Q: What does PBEsol give for Al2GaHfTiW (P2/m) (2 + 2 superlattice)?
A: The ΔEf is -0.30 eV atom⁻¹.

Task: estimate the MS-PBEl result for AgCdRbSe2 (I-4m2) (remark: doubtful: it includes the strain energy of another functional's geometry).
Answer: ΔEf -0.67 eV atom⁻¹